Simulation summary

Calculations on neutral Al on the As site (site 2 of 5) in GaAl5PAs5 (Pmm2) (24-atom simulation cell) with DFT-LDA yield a computed energy gap between occupied and unoccupied states of 0.000 eV and a computed largest gap near EF of 0.228 eV.
With HSEsol, we obtain for a neutral O vacancy (site 2 of 4) in NaAuS2O8 (P21/c) (48-atom cell) a computed energy gap between occupied and unoccupied states of 3.071 eV.
Calculations on neutral As on the In site (site 5 of 6) in In6GaP4As3 (Cm) (42-atom simulation cell) with GGA-PBEsol yield a computed energy gap between occupied and unoccupied states of 0.000 eV.
With DFT-LDA, we obtain for an As dopant on a Se site (site 2 of 3) in ordered InSe0.5S0.5 (P3m1) (1/9 substitution) a computed energy gap between occupied and unoccupied states of 0.000 eV.
With r2SCAN+rVV10, we obtain for NaBa4CuC2O10 (I-42m) a computed energy gap between occupied and unoccupied states of 1.548 eV.
Calculations on a Ge dopant on a Sn site in SnHgS2 (P-3m1) (1/9 substitution) with HSE12s yield a computed energy gap between occupied and unoccupied states of 0.159 eV.
With r²SCAN, we obtain for a N dopant on an O site (site 1 of 2) in KNaWO2F4 (P4/nmm) (dopant: N, 25%) a computed energy gap between occupied and unoccupied states of 1.312 eV.
With GGA-PBEsol, we obtain for neutral Se on the Pb site (site 3 of 4) in Pb4SnSe4Te (Cm) (30-atom simulation cell) a computed energy gap between occupied and unoccupied states of 0.000 eV.
Calculations on an Al dopant on a vanadium site (4-fold site) in Sc2VO5 (I-4) (1/5 substitution) with HSE yield a computed energy gap between occupied and unoccupied states of 0.232 eV, a net spin magnetisation per cell of 3 μB and a maximum local spin moment of 0.648 μB.
Calculations on Nb substituting for Mg in MgBi2O6 (P42/mnm) (1 in 4) with r²SCAN yield a computed energy gap between occupied and unoccupied states of 0.000 eV.
With MS0, we obtain for a neutral vacant P site (site 3 of 4) in In7P4Sb3 (P1) (28-atom simulation cell) a computed energy gap between occupied and unoccupied states of 0.000 eV.
Calculations on a neutral vacant P site (site 1 of 2) in ordered GaP0.5As0.5 (Pmc2_1) (32-atom simulation cell) with r2SCAN+D4 yield a computed energy gap between occupied and unoccupied states of 0.000 eV.
Calculations on a Rh dopant on a Cd site in Sr2PbO4-type cadmium stannate (1/8 substitution) with DD-RSH-CAM yield a computed energy gap between occupied and unoccupied states of 2.408 eV, a net spin magnetisation per cell of 3 μB and a maximum local spin moment of 2.531 μB.
Calculations on Re substituting for Si in SiO2 (P6322) (25% Re) with PBEsol+SOC (remark: doubtful: the cell's symmetry or starting geometry may have kept it from a lower structure) yield a computed energy gap between occupied and unoccupied states of 0.000 eV.
Calculations on In5N2P3 (Cm) with r2SCAN+D3(BJ)-ATM yield a computed energy gap between occupied and unoccupied states of 0.000 eV.
With DD-RSH-CAM, we obtain for a neutral Ga vacancy (site 2 of 6) in Ga6Al2N5P3 (Pm) (32-atom cell) (remark: doubtful) a computed energy gap between occupied and unoccupied states of 0.000 eV and a net spin magnetisation per cell of 1 μB.